Fe2Co2BC (Pm)
functional: PET-OMat-S (machine-learned potential)
volume per atom: 9.6 Å3/atom

Pb5 S5 Se2 Sn2 (R3m, no. 160), +1.5% biaxial strain in the (10-10) plane
functional: PBE
unit cell dimension c: 74.13 Å
D$_{calc}$: 6.797 g/cm³
average nearest-neighbor distance ⟨d$_{NN}$⟩: 2.989 Å
minimum first-shell distance around S: 2.902 Å
maximum distance from S to its first-shell neighbors: 3.044 Å
out-of-plane strain normal to (10-10): -1.268 %